First-principles data

Task: estimate the r2SCAN+D3(BJ) result for a Re atom occupying a Zn lattice site in wurtzite zinc(II) selenide (1 in 24).
Answer: total magnetization of the cell 1 μ_B and highest spin magnetic moment among all atomic sites 0.523 μ_B

Task: estimate the EV93 result for Pd substituting for Rh in Sr3SmRhO6 (space group R-3c) (1 in 4).
Answer: total magnetization of the cell 21 μ_B and highest spin magnetic moment among all atomic sites 5.088 μ_B

Q: What does r2SCAN+D3(BJ) give for a Sn atom occupying a Bi lattice site in rhombohedral Mg2ScBiO6 (space group R3) (1 in 4)?
A: The total magnetization of the cell is 1 μ_B and the highest spin magnetic moment among all atomic sites is 0.150 μ_B.

Task: estimate the r2SCAN+rVV10 result for a neutral H interstitial in trigonal BaCoO2 (space group P3121) (36-atom cell).
Answer: total magnetization of the cell 26 μ_B and highest spin magnetic moment among all atomic sites 2.532 μ_B

Task: estimate the GGA-PBEsol result for a neutral As vacancy in Ga5AlN5As (space group P3m1) (48-atom cell) (remark: doubtful).
Answer: total magnetization of the cell 0.136 μ_B and highest spin magnetic moment among all atomic sites 0.007 μ_B

Task: estimate the PBEsol+D3 result for an As atom occupying a Te lattice site in tetragonal silver aluminium telluride (space group I-42d) (1 in 16) (remark: doubtful: the moment doesn't fit the electron count, so bands are partly filled on this k-mesh).
Answer: total magnetization of the cell 0.852 μ_B and highest spin magnetic moment among all atomic sites 0.262 μ_B

Task: estimate the GGA-PBEsol result for a neutral O vacancy (site 4 of 4) in MgMn2P2O8F2 (space group P-1) (30-atom cell).
Answer: total magnetization of the cell 0.000 μ_B and highest spin magnetic moment among all atomic sites 3.399 μ_B

Q: What does r2SCAN+D3(BJ)-ATM give for a neutral In antisite on the Te site in trigonal InGa3TeSe3 (space group P3m1) (32-atom cell) (remark: doubtful: the moment doesn't fit the electron count, so bands are partly filled on this k-mesh)?
A: The total magnetization of the cell is 0.778 μ_B and the highest spin magnetic moment among all atomic sites is 0.115 μ_B.

Task: estimate the MS0 result for an O atom occupying a F lattice site (next to 1 Na and 2 Y) in orthorhombic NaLiY2F8 (space group Cmcm) (1 in 16).
Answer: total magnetization of the cell 1 μ_B and highest spin magnetic moment among all atomic sites 0.710 μ_B

Task: estimate the GGA-PBEsol result for an As atom occupying a S lattice site in rhombohedral Zn4SSe2Te (space group R3m) (1 in 4) (remark: doubtful).
Answer: total magnetization of the cell 0.351 μ_B and highest spin magnetic moment among all atomic sites 0.030 μ_B

Q: What does optB88-vdW give for a Cu atom occupying a Ta lattice site in fergusonite yttrium orthotantalate (space group C2/c) (25% Cu)?
A: The total magnetization of the cell is 2 μ_B and the highest spin magnetic moment among all atomic sites is 0.531 μ_B.

Task: estimate the OFR2 result for P substituting for B in Mg3BN3 (space group P4/mmm) (1 in 8) (remark: doubtful: the moment doesn't fit the electron count, so bands are partly filled on this k-mesh).
Answer: total magnetization of the cell 1.333 μ_B and highest spin magnetic moment among all atomic sites 0.120 μ_B

Task: estimate the PBEsol+U result for the neutral Rb vacancy in tetragonal RbK4CuO2Se (space group P4/mmm) (36-atom cell).
Answer: total magnetization of the cell 1 μ_B and highest spin magnetic moment among all atomic sites 0.088 μ_B

Task: estimate the HISS result for a neutral Ru-on-In antisite in RuIn2BiO8 (space group Cmmm) (24-atom cell) (remark: doubtful: the cells may be in different spin or electronic states, so their differences needn't come from the stated change).
Answer: total magnetization of the cell 5 μ_B and highest spin magnetic moment among all atomic sites 1.383 μ_B

Task: estimate the HSE06 result for a neutral H interstitial in monoclinic Y4N2STe2 (space group C2/m) (27-atom cell) (remark: doubtful).
Answer: total magnetization of the cell 0.000 μ_B and highest spin magnetic moment among all atomic sites 0.000 μ_B

Task: estimate the r²SCAN result for a N atom occupying an O lattice site (site 1 of 3) in monoclinic MgZn2O3 (space group Cc) (1 in 18).
Answer: total magnetization of the cell 1 μ_B and highest spin magnetic moment among all atomic sites 0.610 μ_B

Task: estimate the r2SCAN+D3(BJ)-ATM result for the neutral Cd vacancy (site 2 of 4) in monoclinic CdZnO2 (space group Cm) (32-atom cell).
Answer: total magnetization of the cell 1.97 μ_B and highest spin magnetic moment among all atomic sites 0.436 μ_B

Q: What does r²SCAN give for a neutral Mn-on-Fe antisite in Mn2FeSi (space group I4/mmm) (32-atom cell) (remark: doubtful: the cell may not be fully relaxed)?
A: The total magnetization of the cell is 60.25 μ_B and the highest spin magnetic moment among all atomic sites is 3.203 μ_B.

Q: What does GGA-PBEsol give for a Cd atom occupying an Y lattice site in perovskite YGaO3 (1 in 8)?
A: The total magnetization of the cell is 0.968 μ_B and the highest spin magnetic moment among all atomic sites is 0.137 μ_B.

Q: What does r²SCAN give for the neutral Fr vacancy in tetragonal FrK2NbO4 (space group I-42m) (32-atom cell)?
A: The total magnetization of the cell is 1 μ_B and the highest spin magnetic moment among all atomic sites is 0.087 μ_B.

Task: estimate the r2SCAN+rVV10 result for the neutral Sb vacancy (site 1 of 5) in trigonal Ga6PSb5 (space group P3m1) (36-atom cell) (remark: doubtful: the moment doesn't fit the electron count, so bands are partly filled on this k-mesh).
Answer: total magnetization of the cell 0.755 μ_B and highest spin magnetic moment among all atomic sites 0.094 μ_B

Q: What does r²SCAN give for a Cu atom occupying a Cr lattice site in Cu3Au-type CrPt3 (1 in 8) (remark: doubtful)?
A: The total magnetization of the cell is 20.49 μ_B.

Q: What does TASK give for a Sb atom occupying a S lattice site in hexagonal CsIrS2 (space group P63/mmc) (1 in 16) (remark: doubtful: the moment doesn't fit the electron count, so bands are partly filled on this k-mesh)?
A: The total magnetization of the cell is 0.791 μ_B and the highest spin magnetic moment among all atomic sites is 0.121 μ_B.

Q: What does GGA-PBEsol give for a neutral Mg antisite on the Se site (site 2 of 2) in trigonal MgZn5Se2Te4 (space group P3m1) (36-atom cell) (remark: doubtful)?
A: The total magnetization of the cell is 0.445 μ_B and the highest spin magnetic moment among all atomic sites is 0.036 μ_B.